Computed values

Task: estimate the MEAM (force field) result for the (110) surface of MnFe (space group Pm-3m) (5.8 Å film).
Answer: surface energy 1.86 J/m²

Task: estimate the PBE result for InGa$_{2}$Sb$_{3}$ (space group Imm2) (remark: doubtful).
Answer: Voigt–Reuss–Hill shear modulus 24.01 GPa, E$_{VRH}$ 60.47 GPa, ν$_{VRH}$ 0.259, hardness (Vickers, empirical estimate) 3.625 GPa, isotropic aggregate V$_{P}$ 3.717 km/s and transverse acoustic velocity v$_{T}$ in polycrystalline form 2.119 km/s